Calculated properties

crystal & system & method & remark & result \\
\hline
a-InGaZnO4 (low density, 5.53 g/cc) & O atom (bonded to 1 In and 3 Zn; 3.85 Å from the defect) at an O vacancy holding one H (charge -1; as H on metal; the missing O was bonded to 1 Ga and 2 Zn; nearest metals Zn at 1.8 Å, Zn at 2.5 Å, Ga at 2.7 Å, Zn at 3.4 Å and Ga at 3.8 Å) & r²SCAN & not checked against measurements; a learned potential made the glass; metals trap two of the electrons, and in HSE06 such forms are almost never as stable as charge +1; without the cell's charged background, about 0.2 eV higher per unit of positive charge; with the core hole its sign may differ & initial-state ΔBE(O 1s) vs. the O mean in the defect-free film 0.00 eV; initial-state O 1s core-level binding energy shift relative to the same atom in the defect-free structure 0.01 eV \\
the reaction HCOOH* → COOH* + H* on Mo(110) precovered with 7.1 F per nm² & 1.12 nm² cell & harmonic transition-state theory on RPBE//rev-vdW-DF2 & the barrier may be too high, as the path starts above the reactants' lowest state; the layer rearranges into a higher form than its reference, and a lower one may exist; any barrier to entering the layer is left out & log10 γ (reaction probability per gas-phase collision with the surface, no blocking by the layer, 300 °C) -7.6 \\
amorphous Si3N4 with 4.3×10¹⁴ cm⁻² NH2 and 4.3×10¹⁴ cm⁻² NH & reaction [C7H5O2]* + Ru(EtCp)2 → EtCp* + [C7H5O2]Ru(EtCp) (Ru(EtCp)2 = bis(ethylcyclopentadienyl)ruthenium) at a full inhibitor layer of benzoic acid (bound by PhCOOH + NH2* → C7H5O2* + NH3; 4.3 per nm²), 1.16 nm² cell, gas at 10 Pa & transition-state theory on r2SCAN+rVV10 & not checked against measurements; from a constrained structure, not a true saddle; its edge-sharing tetrahedra may be unusually reactive; one patch of a glass that a learned potential made; the slab has a lower form; with estimated vibrations & log10 of the prefactor of the reaction from the adsorbed state in s⁻¹ at 250 °C 12.9; log10 of the surface reaction rate constant relative to the adsorbed state, k in s⁻¹, T = 250 °C -90.2 \\
Mg in place of Al at the 180° domain wall on (10-10) in wurtzite AlN & the zigzag inversion boundary IDB*, charge -1, one defect per 93 Å² of wall, wall moving held flat & HSE06 on r2SCAN+rVV10 geometries & not checked against measurements & intrinsic domain-wall motion barrier (no defect) for the same wall area 3.071 eV \\